Relaxed structures from a DFT study of C on O's site next to W on In's site in In2O3 (Ia-3); on the In site with 6 O at 2.13 to 2.23 Å

They can include metastable forms, forms that only their symmetry keeps from distorting, and reference structures, such as a clean host or a free molecule. Many lattices were held, and may come from another functional. Learned potentials proposed many of the starting structures, and made any amorphous part.

A supercell with the defect (1 C, 127 In, 191 O and 1 W atoms, charge +1), relaxed in r2SCAN:
320
Lattice="10.157 10.157 10.157 10.157 -10.157 -10.157 -10.157 10.157 -10.157" pbc="T T T"
O 1.332 -0.974 -18.839
In 0 2.534 -17.436
O 1.34 0.976 -16.651
O 3.658 -1.343 -16.202
O 1.424 3.74 -16.204
In 0 -0.001 -15.236
In 2.536 2.197 -15.234
In -2.539 2.881 -15.237
O 1.425 -1.341 -14.266
O 3.65 3.739 -14.264
O 4.11 -3.655 -13.893
O 6.048 -1.424 -13.893
O 0.968 1.424 -13.89
O -0.972 3.654 -13.895
O 6.421 -6.053 -13.81
O 3.737 0.969 -13.81
O -3.748 4.114 -13.812
O 6.409 4.101 -13.823
O 1.347 6.049 -13.81
In 5.072 2.532 -13.038
In 2.196 0 -12.695
In 7.275 -0.001 -12.695
In -2.195 5.078 -12.698
In 2.883 5.08 -12.696
In 5.078 -2.539 -12.353
In 0 2.539 -12.353
In -5.081 7.623 -12.351
In 5.087 7.619 -12.357
O 6.42 -4.11 -11.581
O 3.737 -0.968 -11.58
O 1.343 4.111 -11.582
O -3.738 6.05 -11.592
O 6.464 6.056 -11.571
O 6.051 1.429 -11.498
O 4.115 3.658 -11.499
O -0.968 6.503 -11.499
O 0.972 8.732 -11.498
O 8.734 -6.42 -11.126
O 6.504 -1.341 -11.125
O 1.425 1.341 -11.122
O -1.425 3.737 -11.126
O 8.739 3.775 -11.142
O 3.671 6.42 -11.128
O -3.656 8.818 -11.125
O 6.496 8.817 -11.124
In 5.079 -5.079 -10.158
In 7.62 -2.882 -10.158
In 2.539 -2.198 -10.157
In 0.002 0.002 -10.154
In 5.082 0.001 -10.16
In 7.621 2.204 -10.16
In 2.539 2.884 -10.158
In -5.065 5.076 -10.151
In 0 5.08 -10.158
In 5.08 5.075 -10.157
In -2.538 7.277 -10.159
In 2.541 7.959 -10.159
In 7.591 7.286 -10.143
In -7.623 7.955 -10.148
O 6.503 -6.42 -9.188
O 8.733 -1.339 -9.189
O 3.657 1.343 -9.193
O -3.65 3.735 -9.186
O 6.508 3.738 -9.194
O 1.428 6.42 -9.191
O -1.423 8.816 -9.189
O 8.713 8.799 -9.178
O 9.197 -8.751 -8.831
O 11.124 -6.505 -8.816
O 6.048 -3.656 -8.815
O 4.11 -1.426 -8.817
O -0.972 1.423 -8.808
O 9.186 1.43 -8.819
O 11.129 3.641 -8.826
O 0.97 3.657 -8.818
O 8.808 6.042 -8.811
O -4.105 6.505 -8.816
O 6.041 6.498 -8.81
O -6.055 8.727 -8.823
O 4.111 8.731 -8.819
O 8.815 -4.109 -8.732
O 1.337 -0.973 -8.72
O 11.499 -0.967 -8.732
O 6.42 0.97 -8.733
O 3.739 4.109 -8.733
O -1.34 6.046 -8.732
O 1.343 9.189 -8.732
O -3.739 11.125 -8.734
O 6.422 11.125 -8.734
In 10.157 -2.539 -7.961
In 5.081 2.539 -7.962
In 0 7.618 -7.961
In 10.156 7.615 -7.956
In 7.275 -5.08 -7.617
In 12.349 -5.08 -7.618
In 2.893 0.006 -7.633
In 7.961 0.001 -7.619
In -2.881 5.081 -7.616
In 2.197 5.081 -7.619
In 7.276 5.077 -7.624
In 12.354 5.071 -7.612
In -7.277 10.156 -7.608
In -2.198 10.154 -7.62
In 2.881 10.157 -7.616
In 7.958 10.155 -7.615
In 5.09 -2.535 -7.282
In 10.157 2.537 -7.275
In -0.002 2.55 -7.283
In -5.08 7.618 -7.277
In 5.075 7.618 -7.27
In -0.002 12.69 -7.275
O 8.814 -6.05 -6.505
O 6.421 -0.969 -6.503
O 1.35 0.979 -6.527
O 11.5 0.968 -6.503
O -1.343 4.102 -6.503
O 8.818 4.12 -6.516
O 3.738 6.046 -6.502
O -3.738 9.188 -6.505
O 6.416 9.187 -6.502
O 1.343 11.136 -6.501
O 11.124 -3.652 -6.419
O 9.187 -1.423 -6.42
O 4.111 1.425 -6.422
O 6.048 3.653 -6.422
O 0.968 6.502 -6.421
O 11.119 6.498 -6.419
O -0.968 8.733 -6.419
O 9.183 8.727 -6.417
O -6.046 11.581 -6.416
O 4.107 11.586 -6.417
O -4.115 13.805 -6.424
O 6.042 13.812 -6.418
O 3.658 -1.328 -6.054
O 6.508 6.418 -6.052
O 8.73 11.497 -6.053
O 6.492 -3.739 -6.04
O 13.822 -1.34 -6.038
O 8.731 1.344 -6.046
O 1.42 3.735 -6.046
O 11.578 3.734 -6.049
O -3.655 6.419 -6.048
O 3.652 8.817 -6.048
O -1.423 11.495 -6.047
O 1.413 13.918 -6.018
In 10.158 -5.08 -5.08
In 15.22 -5.09 -5.09
In 12.694 -2.881 -5.079
In 7.62 -2.198 -5.078
In 0.023 0.006 -5.135
In 5.085 0.004 -5.082
In 10.156 0 -5.078
In 2.543 2.2 -5.088
In 12.698 2.195 -5.079
In -2.538 2.886 -5.075
In 7.616 2.883 -5.079
In -5.08 5.081 -5.079
In 0 5.082 -5.078
In 5.081 5.079 -5.078
In 10.156 5.078 -5.075
In 2.539 7.275 -5.078
In 12.695 7.276 -5.078
In -2.54 7.961 -5.079
In 7.617 7.96 -5.076
In -5.078 10.155 -5.078
In 0 10.154 -5.078
In 5.079 10.158 -5.078
In 2.537 12.356 -5.074
In -2.55 13.026 -5.093
In 5.071 15.231 -5.077
O 8.735 -3.738 -4.111
O 11.581 -1.34 -4.11
O 6.496 1.339 -4.108
O 3.652 3.733 -4.109
O 13.812 3.734 -4.11
O -1.425 6.419 -4.11
O 8.732 6.419 -4.106
O 1.426 8.817 -4.111
O -3.654 11.496 -4.107
O 6.502 11.501 -4.109
O 3.623 13.921 -4.094
O 0.949 1.382 -3.752
O -0.958 13.813 -3.754
O 4.04 -3.646 -3.74
O 14.284 -3.644 -3.739
O 6.039 -1.435 -3.741
O 16.292 -1.424 -3.733
O 8.812 -0.968 -3.654
O 3.717 0.96 -3.667
O 13.909 0.962 -3.655
O 11.131 1.425 -3.737
O -0.963 3.651 -3.739
O 9.188 3.652 -3.74
O 6.419 4.107 -3.655
O 1.342 6.048 -3.654
O 11.499 6.047 -3.653
O 4.111 6.502 -3.738
O 6.046 8.734 -3.736
O -1.341 9.19 -3.651
O 8.816 9.189 -3.653
O 3.738 11.134 -3.654
O 0.97 11.58 -3.737
O 1.219 16.4 -3.46
In 10.157 -2.539 -2.882
In 5.075 2.538 -2.882
In 15.237 2.541 -2.88
In 0 7.618 -2.882
In 10.157 7.619 -2.881
In 5.076 12.697 -2.88
In -2.212 15.218 -2.583
In 2.19 0 -2.547
In 7.273 -0.001 -2.537
In 12.354 0 -2.541
In 17.431 0.002 -2.51
In -2.195 5.079 -2.537
In 2.883 5.081 -2.538
In 7.96 5.078 -2.539
In 13.039 5.079 -2.54
In 2.197 10.156 -2.539
In 7.275 10.157 -2.539
In 2.892 15.261 -2.504
In 0.001 2.542 -2.199
In 10.157 2.539 -2.196
In 5.079 7.617 -2.196
In 0.002 12.693 -2.204
O -0.925 16.712 -1.525
O 3.741 -0.954 -1.443
O 13.902 -0.972 -1.436
O 8.816 0.969 -1.425
O 1.341 4.111 -1.427
O 11.498 4.111 -1.421
O 6.421 6.047 -1.424
O 3.737 9.189 -1.425
O -1.343 11.142 -1.425
O 8.815 11.124 -1.42
O 1.34 14.285 -1.449
C 0.879 18.734 -1.412
O 6.045 1.426 -1.343
O 16.196 1.425 -1.336
O 4.108 3.653 -1.342
O 14.266 3.654 -1.341
O -0.968 6.503 -1.341
O 9.19 6.505 -1.336
O 0.967 8.738 -1.341
O 11.125 8.732 -1.335
O 6.046 11.583 -1.341
O 4.109 13.812 -1.337
O 1.419 1.349 -0.979
O 11.583 1.341 -0.969
O 8.734 3.739 -0.968
O 3.654 6.421 -0.968
O 13.808 6.419 -0.966
O 6.506 8.817 -0.966
O 1.422 11.509 -0.971
O 3.682 16.579 -0.951
In 5.075 0.003 0
In 10.158 0 0
In 15.225 0.006 0.004
In 7.618 2.195 -0.002
In 17.776 2.199 0.002
In 2.538 2.883 0.001
In 12.696 2.882 -0.002
In 0 5.079 0.001
In 5.077 5.078 -0.003
In 10.157 5.079 0.001
In 7.619 7.276 0
In 2.537 7.961 0
In 0 10.16 0.002
In 5.078 10.156 -0.002
In 7.618 12.354 -0.003
In 2.546 13.034 0.001
In 0.019 15.223 -0.006
In 0 20.292 -0.005
O 3.647 1.338 0.97
O 13.808 1.343 0.972
O 6.501 3.735 0.964
O 1.425 6.42 0.97
O 11.582 6.421 0.989
O 8.734 8.815 0.986
O 3.656 11.496 0.97
O 1.415 16.554 0.976
O 9.188 1.424 1.34
O 11.127 3.654 1.349
O 6.048 6.505 1.337
O 4.109 8.733 1.342
O 3.737 4.11 1.424
O 13.895 4.108 1.426
O 8.821 6.052 1.435
O 6.417 11.126 1.425
O 3.738 14.265 1.424
In 5.074 2.535 2.193
In 15.237 2.538 2.196
In 10.157 7.617 2.202
In 5.078 12.697 2.197
In 7.266 5.07 2.524
In 12.354 5.068 2.538
In 2.883 10.157 2.54
In 7.949 10.158 2.534
In 5.069 7.613 2.875
O 8.804 4.1 3.637
O 3.731 6.049 3.654
O 13.891 6.049 3.65
O 6.425 9.178 3.659
O 4.115 11.579 3.739
O 6.048 13.808 3.74
O 3.734 16.204 3.654
O 11.125 6.495 3.771
O 9.172 8.726 3.772
O 6.487 6.401 4.095
O 8.732 11.481 4.125
In 12.712 7.291 5.034
In 10.112 5.088 5.055
In 7.609 7.91 5.054
In 5.091 10.158 5.078
O 8.727 6.41 6.024
O 11.497 8.748 5.956
O 6.534 11.478 6.058
O 8.958 9.002 6.685
W 10.225 7.694 7.372
O 8.803 11.136 8.711

A supercell with the defect (127 In, 192 O and 1 W atoms, charge +3), relaxed in r2SCAN:
320
Lattice="10.157 10.157 10.157 10.157 -10.157 -10.157 -10.157 10.157 -10.157" pbc="T T T"
O 1.343 -1.011 -18.89
In 0.002 2.539 -17.435
O 1.34 0.964 -16.666
O 3.653 -1.347 -16.209
O 1.422 3.737 -16.204
In 5.094 -5.063 -15.21
In 0.002 0.002 -15.236
In 5.078 0.004 -15.231
In 2.54 2.196 -15.236
In -2.531 2.881 -15.241
In -5.07 5.083 -15.226
In 0 5.076 -15.235
O 1.424 -1.343 -14.265
O 3.656 3.738 -14.268
O 4.106 -3.652 -13.896
O 6.05 -1.426 -13.894
O 0.969 1.424 -13.894
O -0.981 3.652 -13.892
O 6.42 -6.051 -13.809
O 3.74 0.968 -13.808
O -3.763 4.097 -13.774
O 6.422 4.106 -13.814
O 1.337 6.044 -13.806
In 5.077 2.538 -13.038
In 2.197 0.001 -12.693
In 7.276 -0.001 -12.694
In -2.19 5.077 -12.697
In 2.883 5.075 -12.695
In 5.079 -2.536 -12.351
In 0.003 2.54 -12.355
In -5.065 7.622 -12.363
In 5.073 7.622 -12.356
O 6.422 -4.107 -11.584
O 3.743 -0.966 -11.581
O 1.338 4.109 -11.583
O -3.762 6.023 -11.578
O 6.424 6.047 -11.577
O 6.084 1.43 -11.498
O 4.112 3.648 -11.497
O -0.98 6.5 -11.499
O 0.969 8.731 -11.498
O 8.731 -6.414 -11.128
O 6.517 -1.332 -11.125
O 1.414 1.341 -11.121
O -1.433 3.744 -11.12
O 8.788 3.746 -11.116
O 3.655 6.421 -11.126
O -3.655 8.802 -11.127
O 6.499 8.817 -11.13
In 5.078 -5.08 -10.159
In 7.61 -2.89 -10.156
In 2.539 -2.196 -10.157
In 5.083 0 -10.157
In 2.539 2.879 -10.157
In 0.007 5.079 -10.157
In 5.071 5.079 -10.157
In -2.521 7.284 -10.16
In 7.601 7.285 -10.155
In -7.618 7.951 -10.157
In 2.539 7.962 -10.157
In -5.078 10.153 -10.157
In 10.116 -0.033 -10.136
In 7.616 2.209 -10.146
In -5.058 5.135 -10.115
O 6.504 -6.419 -9.182
O 8.72 -1.34 -9.174
O 3.665 1.341 -9.192
O -3.709 3.745 -9.197
O 6.512 3.743 -9.196
O 1.423 6.421 -9.186
O -1.42 8.818 -9.184
O 8.733 8.803 -9.187
O 9.193 -8.739 -8.818
O 11.127 -6.496 -8.816
O 6.047 -3.655 -8.814
O 4.111 -1.424 -8.816
O -1.005 1.43 -8.816
O 9.224 1.455 -8.822
O 0.967 3.648 -8.817
O -4.104 6.513 -8.8
O 6.059 6.501 -8.815
O -6.052 8.711 -8.826
O 4.11 8.731 -8.817
O 8.815 -4.109 -8.735
O 1.336 -0.966 -8.732
O 11.493 -0.947 -8.746
O 6.44 0.975 -8.733
O 3.74 4.109 -8.731
O -1.345 6.047 -8.737
O 8.841 6.023 -8.737
O 1.341 9.195 -8.727
O -3.739 11.124 -8.733
O 6.419 11.127 -8.731
In 5.076 2.54 -7.959
In 0.005 7.622 -7.958
In 10.144 7.623 -7.951
In 10.144 -2.556 -7.949
In 7.273 -5.08 -7.617
In 12.355 -5.082 -7.617
In 2.883 0.001 -7.621
In 7.946 -0.008 -7.603
In -2.86 5.103 -7.594
In 2.195 5.075 -7.619
In 7.269 5.077 -7.618
In 12.386 5.128 -7.585
In -7.279 10.155 -7.62
In -2.194 10.16 -7.619
In 2.879 10.159 -7.616
In 7.96 10.161 -7.618
In 5.076 -2.542 -7.275
In 0.002 2.537 -7.276
In -5.065 7.644 -7.263
In 5.076 7.614 -7.28
In 0.002 12.695 -7.273
In 10.136 2.494 -7.238
O 8.813 -6.046 -6.504
O 6.415 -0.974 -6.499
O 1.339 0.968 -6.506
O 11.49 0.96 -6.487
O -1.343 4.105 -6.501
O 8.842 4.097 -6.541
O 3.741 6.044 -6.507
O -3.734 9.197 -6.498
O 6.423 9.18 -6.51
O 1.343 11.129 -6.464
O 11.129 -3.653 -6.418
O 9.192 -1.42 -6.419
O 4.109 1.424 -6.42
O 6.059 3.652 -6.423
O 0.966 6.501 -6.419
O 11.136 6.505 -6.427
O -0.973 8.731 -6.415
O 9.186 8.73 -6.417
O -6.047 11.576 -6.42
O 4.108 11.595 -6.408
O -4.113 13.814 -6.423
O 6.037 13.808 -6.398
O 11.583 3.728 -6.166
O 3.656 -1.343 -6.051
O 6.502 -3.741 -6.042
O 13.818 -1.352 -6.03
O 8.721 1.329 -6.04
O 1.422 3.738 -6.046
O -3.652 6.426 -6.042
O 6.507 6.415 -6.049
O 3.649 8.817 -6.048
O -1.416 11.501 -6.034
O 8.733 11.497 -6.048
O 1.439 13.897 -6.021
In 12.695 -2.896 -5.065
In 7.617 -2.2 -5.077
In 0.001 0.004 -5.083
In 5.076 0.002 -5.078
In 2.538 2.196 -5.077
In 12.692 2.202 -5.085
In -2.524 2.881 -5.064
In 7.608 2.881 -5.073
In 0.004 5.079 -5.075
In 5.077 5.074 -5.08
In 10.148 5.083 -5.089
In 2.541 7.261 -5.092
In 12.703 7.287 -5.065
In -2.538 7.966 -5.073
In 7.618 7.957 -5.08
In 5.091 10.145 -5.106
In -0.009 10.153 -5.078
In 2.545 12.358 -5.073
In -2.555 13.037 -5.092
In 10.145 -0.011 -5.05
O 8.728 -3.741 -4.108
O 1.425 -1.346 -4.107
O 11.586 -1.339 -4.11
O 6.502 1.34 -4.108
O 3.655 3.736 -4.11
O 13.797 3.74 -4.136
O -1.426 6.423 -4.106
O 8.734 6.416 -4.114
O 1.418 8.806 -4.127
O -3.646 11.497 -4.102
O 6.514 11.486 -4.117
O 3.653 13.885 -3.992
O 9.198 3.651 -3.76
O 4.1 -3.652 -3.731
O 14.27 -3.656 -3.738
O 6.049 -1.426 -3.74
O 16.208 -1.425 -3.742
O 13.893 0.972 -3.694
O 0.968 1.42 -3.737
O 11.129 1.439 -3.748
O -0.965 3.657 -3.735
O 6.423 4.111 -3.654
O 11.499 6.032 -3.676
O 4.106 6.503 -3.739
O 6.044 8.736 -3.737
O 8.82 9.183 -3.658
O 3.746 11.116 -3.669
O -0.972 13.829 -3.744
O 8.812 -0.977 -3.647
O 3.738 0.964 -3.648
O 1.34 6.058 -3.646
O -1.333 9.202 -3.638
O 0.999 11.569 -3.644
O 1.308 16.196 -3.638
In 10.159 -2.542 -2.878
In 5.077 2.54 -2.879
In 15.233 2.539 -2.884
In -0.005 7.619 -2.883
In 10.159 7.615 -2.882
In 5.098 12.651 -2.919
In 2.235 10.097 -2.602
In 7.289 10.149 -2.555
In -2.217 15.261 -2.563
In 2.848 15.285 -2.573
In 2.2 -0.001 -2.537
In 7.275 0.004 -2.538
In 12.357 0.002 -2.542
In 17.429 0.003 -2.538
In -2.192 5.081 -2.536
In 2.88 5.075 -2.54
In 7.963 5.077 -2.54
In 13.034 5.078 -2.536
In 0.002 2.536 -2.195
In 10.156 2.541 -2.196
In 5.091 7.6 -2.207
In -0.054 12.711 -2.235
O 3.735 -1.012 -1.426
O 13.895 -0.962 -1.431
O 8.816 0.97 -1.425
O 14.263 3.654 -1.352
O 1.341 4.107 -1.423
O 11.496 4.11 -1.422
O 6.422 6.048 -1.421
O 0.978 8.821 -1.353
O 3.742 9.211 -1.41
O -1.283 11.14 -1.409
O 8.796 11.132 -1.423
O -0.973 16.67 -1.358
O 6.042 1.418 -1.34
O 16.202 1.425 -1.345
O 4.109 3.661 -1.341
O -0.954 6.524 -1.333
O 9.189 6.501 -1.343
O 11.125 8.732 -1.341
O 6.012 11.612 -1.335
O 1.433 14.196 -1.338
O 0.973 18.868 -1.332
O 3.902 13.593 -1.16
O 1.428 1.33 -0.966
O 11.585 1.341 -0.977
O 8.732 3.738 -0.976
O 3.655 6.441 -0.968
O 13.811 6.42 -0.972
O 6.516 8.817 -0.984
O 3.642 16.494 -0.964
O 1.572 11.633 -0.842
In 10.161 0.004 -0.002
In 15.233 0.002 0.002
In 7.618 2.198 0.001
In 17.775 2.198 0
In 2.539 2.879 0
In 12.696 2.88 0
In 0.001 5.077 0
In 5.077 5.076 0.001
In 10.158 5.077 0.002
In 7.626 7.267 -0.001
In 2.539 7.967 0
In 5.121 10.124 -0.022
In 10.152 10.155 -0.001
In 7.62 12.366 -0.01
W 2.539 13.005 0.001
In -0.021 15.292 -0.042
In -0.002 20.309 -0.001
O 3.503 11.631 0.841
O 3.65 1.33 0.966
O 13.808 1.341 0.977
O 6.505 3.743 0.97
O 1.424 6.441 0.969
O 11.581 6.42 0.974
O 8.718 8.824 0.968
O 1.437 16.494 0.964
O 1.175 13.593 1.161
O 9.19 1.425 1.346
O 6.033 6.524 1.333
O 3.645 14.196 1.339
O 11.129 3.654 1.352
O 3.737 4.107 1.423
O 13.896 4.11 1.422
O 8.814 6.049 1.427
O 4.101 8.82 1.353
O 6.361 11.14 1.409
In 5.077 2.536 2.195
In 15.236 2.542 2.195
In 10.157 7.621 2.195
In 5.133 12.711 2.235
In 7.272 5.081 2.537
In 12.358 5.078 2.536
In 7.959 10.156 2.537
In 2.843 10.095 2.603
In 5.084 7.618 2.883
O 3.738 6.057 3.646
O 6.412 9.201 3.639
O 4.08 11.568 3.643
O 3.77 16.195 3.637
O 8.816 4.106 3.652
O 13.894 6.033 3.675
O 11.13 6.505 3.74
O 9.185 8.73 3.737
O 6.051 13.828 3.744
O 6.505 6.423 4.107
O 8.724 11.496 4.103
In 5.073 5.078 5.073
In 10.141 5.093 5.053
In 12.691 7.287 5.064
In 7.615 7.966 5.073
In 5.088 10.153 5.078
O 8.731 6.427 6.042
O 6.494 11.501 6.035
O 8.812 9.197 6.498
In 10.144 7.644 7.262
O 8.816 11.124 8.733
